Computed values

With r2SCAN+D3(BJ), we obtain for neutral H in an interstitial position in AuKRbSb [Ama2] (pure-element reservoirs, 32-atom supercell) an E_f of 1.2 eV.
Calculations on a neutral Ni vacancy in ZnCuNiZr [F-43m] (pure-element reservoirs, 32-atom supercell) with DFT-HSE06 (remark: doubtful: it includes the strain energy of another functional's geometry) yield an E_f of 1.0 eV.
With MACE-MPA-0 (machine-learned potential), we obtain for NiCoMo [P3m1] an elastic constant C44 of 56.17 GPa, a ν (Hill average) of 0.398, a polycrystalline longitudinal sound velocity of 5.271 km/s, a S-wave velocity of the polycrystalline material of 2.171 km/s and a θ_D from elastic constants of 313.6 K.
Calculations on the (101) surface of tetragonal U3Si (7.3 Å slab) with r2SCAN+SOC (remark: doubtful: it includes the strain energy of another functional's geometry) yield a surface energy σ of 1.9 J/m2.
With DFT-HSE06, we obtain for neutral In on the Al site in AlGa2InP4 [P1] (48 atoms/cell) a calculated widest gap in the density of states around E_F of 2.007 eV and a calculated energy gap between occupied and unoccupied states of 2.007 eV.
Calculations on Sc8Se6Te3S3 [P2/m] with HSE06+D3 yield an energy relative to the composition-weighted average of Sc4Se3Te3 and Sc4Se3S3 in their R-3m forms of 19.89 meV per atom.
With DFT-HSE06, we obtain for Bi substituting for Se in MgHgZn2Se4 [I-42m] (1 in 16) (remark: doubtful: it includes the strain energy of another functional's geometry) a substitutional energy of 2.9 eV.
With MACE-MPA-0 (machine-learned potential), we obtain for a neutral Ga-on-Al antisite (site 2 of 3) in ScGa4Al3N8 [Cm] (32-atom cell, from the pure elements) an E_f of 1.9 eV.